When cyclo[CCHCHCHCH] adsorbed on Rh(111) precovered with 4.0 CO per nm² (cell cross-section 1.01 nm^2) is calculated with rev-vdW-DF2, the minimum adsorbate–surface C–Rh distance is 2.05 Å, the max. C-C bond length (adsorbate) is 1.48 Å and the d_C–H of the adsorbed species is 1.09 Å.